Calculated properties

B2 IrAl (space group Pm3̄m) (at 12 GPa) was studied in revTPSS, where its density of states within about 0.2 eV of the Fermi level equals 0.235 states/eV per atom and its mean Fermi velocity equals 4.862 10⁵ m/s. S (space group I4/mmm) was studied in vdW-DF3-opt2, where its elastic constant C13 equals 3.20 GPa, its elastic constant C33 equals 48.41 GPa, its elastic constant C44 equals 8.94 GPa and its Poisson's ratio (Hill average) equals 0.303. In experiments on S (amorphous, glassy), the Poisson's ratio is 0.379 (273 K). PoBiBr (space group P3m1) (+3% uniaxial strain along [11-20]) was studied in PBE0, where its calculated band gap equals 1.6 eV. Cd₃Lu₄Ga (space group P4/mmm) was studied in PET-OMAD-S (machine-learned potential), where its volume equals 23 Å³/atom. Ca₂MoSeO₈ (space group I4̄) was studied in HSE06+BSE, where its binding energy of the lowest direct exciton equals 2.031 eV, its energy of the lowest bright exciton equals 4.324 eV and its refractive index at 589 nm with excitons equals 1.978. TaBAsO (space group P4/nmm) was studied in PBEsol+SOC, where its density of states within about 0.2 eV of the Fermi level equals 0.508 states/eV per atom. Within r2SCAN, TiCoPtAl (space group Pmma) (+1.5% uniaxial strain along [010], other dimensions held) is found to have a density of states within about 0.2 eV of the Fermi level of 0.639 states/eV per atom, an energy relative to the unstrained cell of 2.261 meV/atom and a uniaxial stress, positive in tension of 3.665 GPa. Pd4CoNiIn6 (space group I4/mmm) was studied in SevenNet-0 (machine-learned potential) (remark: without LO-TO splitting), where its highest zone-center phonon frequency equals 169 cm-1.